O-phase Ti2NbAl | r2SCAN | shear modulus: 62.3 GPa | Young's modulus: 162 GPa | Poisson ratio: 0.30 | density: 5.34 g/cm³ | hydrostatic bulk modulus: 134 GPa | universal anisotropy index: 0.14
FePd6Ag3 [#11] | r2SCAN | magnetisation: 0.35 T | spin polarisation at Fermi level: -38 %
ZnIrTeO6 [P-31c] | HSE06 | theoretical least direct gap: 1.42 eV
PbAt4O12 [#2] | r2SCAN | electrons per atom (filled shells, Pb 6s): 0.9 | band centre from the valence band top (filled shells, Pb 6s): -7.18 eV | electrons per atom (filled shells, Pb 6p): 0.8 | band centre from the valence band top (filled shells, Pb 6p): -3.78 eV | electrons per atom (filled shells, At 6p): 2.0 | band centre from the valence band top (filled shells, At 6p): -4.85 eV
dicobalt trioxide (Co2O3) [#60] | r2SCAN+U | elastic constant (C11): 546 GPa | elastic constant (C12): 129 GPa | elastic constant (C13): 121 GPa | elastic constant (C22): 524 GPa | elastic constant (C23): 203 GPa | elastic constant (C33): 542 GPa
InMo4Se8 [#216] | r2SCAN | mean Bader charge (In): 1.11 e | mean Bader charge (Mo): 1.05 e | mean Bader charge (Se): -0.67 e
Ba3Al2(HPO3)6 [R-3] | r2SCAN | shear modulus: 38.0 GPa | Young's modulus: 96.3 GPa | Poisson ratio: 0.27 | density: 3.58 g/cm³ | hydrostatic bulk modulus: 66.9 GPa | universal anisotropy index: 0.23
Sr2Cu3Zn [#69] | r2SCAN | colour CIELAB (L*): 82 | colour CIELAB (a*): -2 | colour CIELAB (b*): 8 | colour CIELAB (C*): 8
Ba2PdAu [#123] | r2SCAN | states at the Fermi level: 0.48 per eV per atom
Mg5Rh6P [#71] | r2SCAN | plasma frequency: 4.46 eV | rms Fermi velocity: 5.97 ×10⁵ m/s | resistivity times mean free path: 15.4 ×10⁻¹⁶ Ω m² | lowest plasma frequency: 3.88 eV | highest plasma frequency: 4.77 eV | resistivity times mean free path along best axis: 13.2 ×10⁻¹⁶ Ω m²
ordered Mn3Fe3Ge0.5Si1.5 [#166] | r2SCAN | formation energy: -0.1 eV per atom
K2NaTlP2 [#72] | r2SCAN+rVV10 | formation energy: -0.4 eV per atom
Y6CoCl10 [P-1] | r2SCAN+rVV10 | nearest neighbours (Y–Co): 2.49 Å | nearest neighbours (Y–Cl): 2.63 Å
CsGdMgTe3 [#63] | r2SCAN+rVV10 | mean Bader basin volume (Cs): 40.1 Å³ | mean Bader basin volume (Gd): 18.9 Å³ | mean Bader basin volume (Mg): 7.1 Å³ | mean Bader basin volume (Te): 53.0 Å³
Mn3NiPt12 [#123] | r2SCAN | theoretical band gap with spin-orbit coupling: 0.00 eV
TaMo3Se2S6 [#25] | r2SCAN+rVV10 | states at the Fermi level per eV per atom of its element (Ta 5d): 0.74 | states at the Fermi level per eV per atom of its element (Mo 4d): 0.35 | states at the Fermi level per eV per atom of its element (Se 4p): 0.035 | states at the Fermi level per eV per atom of its element (S 3p): 0.10
Nb12O29 [#12] | HSE06 | theoretical band gap: 0.0 eV
RbNiRhF6 [#149] | r2SCAN+U | energy above hull: 5 meV/atom | density: 4.01 g/cm³
indium oxide bromide (InOBr) [#59] | r2SCAN+rVV10 | electron effective mass: 0.29 electron masses
Mg2MnF6 [#136] | r2SCAN+U | formation energy: -3.5 eV per atom
NH4FeMo2O8 [Pnma] | r2SCAN+U | energy above hull: 44 meV/atom | density: 3.56 g/cm³
Pt7Ge2Sb [I4/mmm] | r2SCAN (remark: metallic, and in good metals electrons carry most of the heat) | bulk over shear modulus: 3.81 | longitudinal sound speed: 4.07 km/s | transverse sound speed: 1.79 km/s | mean sound speed: 2.02 km/s | Debye temperature: 236 K | minimum lattice thermal conductivity: 0.65 W/(m K)
VCoPt [#63] | r2SCAN | states at the Fermi level per eV per atom of its element (V 3d): 1.16 | states at the Fermi level per eV per atom of its element (Co 3d): 0.89 | states at the Fermi level per eV per atom of its element (Pt 5d): 0.36
CsLi2ICl2 [#11] | r2SCAN+rVV10 | formation energy: -1.9 eV per atom